## interstitial W atom in a-SiC:H with 42% H, charge state 0, averaged over cells
HSE06 on r2SCAN geometries results
remark: not checked against measurements; the glass is a bond-switching model; a lower path may be missing; an electronic state is unsure; a saddle is unconfirmed
energy barrier to migrate 10 Å from the most stable site: 7.73 eV

## single Ag impurity atom in fluorosilicate glass (FSG) (SiOF) with 7% F, charge state +1, averaged over cells
r2SCAN results
remark: not checked against measurements; the glass is a bond-switching model
energy barrier to migrate 10 Å from the most stable site: 0.52 eV

## isolated Co atom dissolved interstitially in an amorphous Si-rich SiN:H dielectric (H atomic fraction 13%), charge state +1, averaged over cells
r2SCAN results
remark: not checked against measurements; the glass is a bond-switching model
energy barrier to migrate 10 Å from the most stable site: 2.31 eV

## interstitially incorporated Ir in amorphous Al2SiO5, charge state 0, averaged over cells
HSE06 on r2SCAN geometries results
remark: not checked against measurements; a learned potential made the glass
energy barrier to migrate 10 Å from the most stable site: 2.18 eV

## Mg atom added to borophosphosilicate glass (3 B : 2 P : 14 Si), charge state 0, averaged over cells
DD-PBE0 on r2SCAN geometries results
remark: not checked against measurements; the glass is a bond-switching model; a lower path may be missing
energy barrier to migrate 10 Å from the most stable site: 2.88 eV

## interstitially incorporated Ru in amorphous La2O3, charge state +2, averaged over cells
HSE06 on r2SCAN geometries results
remark: not checked against measurements; a learned potential made the glass; a lower path may be missing; may be too low, as a lower state was found; a saddle is unconfirmed; the glass settles at the lowest site, which raises the barrier
energy barrier to migrate 10 Å from the most stable site: 4.31 eV

## an extra Ti atom in amorphous HfSiO4, charge 0, mean over cells
r2SCAN results
remark: not checked against measurements; a learned potential made the glass; charge or spin leaves the guest in some cells
energy barrier to migrate 10 Å from the most stable site: 2.13 eV

## extra Ir atom in organosilicate glass (SiCOH) with CH2 as a quarter of its bridges, charge state 0, averaged over cells
HSE06 on r2SCAN geometries results
remark: not checked against measurements; the glass is a bond-switching model; a saddle is unconfirmed; a lower path may be missing
energy barrier to migrate 10 Å from the most stable site: 3.23 eV

## interstitially incorporated Al in amorphous La2Hf2O7, charge state +1, averaged over cells
PBEsol on r2SCAN geometries results
remark: not checked against measurements; a learned potential made the glass; charge or spin leaves the guest in some cells; a lower path may be missing
energy barrier to migrate 10 Å from the most stable site: 2.26 eV

## interstitially incorporated W in amorphous HfAl2O5, charge state +4, averaged over cells
HSE06 on r2SCAN geometries results
remark: not checked against measurements; a learned potential made the glass; a saddle is unconfirmed; a lower path may be missing
energy barrier to migrate 10 Å from the most stable site: 6.61 eV

## interstitially incorporated Rh in amorphous TiO2, charge state +1, averaged over cells
DD-PBE0 on r2SCAN geometries results
remark: not checked against measurements; a learned potential made the glass; an electronic state is unsure
energy barrier to migrate 10 Å from the most stable site: 2.17 eV

## an extra Ag atom in porous organosilicate glass (SiCOH) with two methyl groups to three Si, charge 0, mean over cells
r2SCAN results
remark: not checked against measurements; the glass is a bond-switching model
energy barrier to migrate 10 Å from the most stable site: 0.12 eV